Simulation summary

At the DFT-PBEsol level, SrAsH (space group R3m) (+0.75% biaxial strain in the (0001) plane) shows a harmonic mean of the directional hole effective masses of 0.228 m_0, a median optical excitation energy of 3.612 eV, a total energy per atom referenced to zero strain of 0.507 meV/atom and an average in-plane stress (tensile positive) of 0.542 GPa.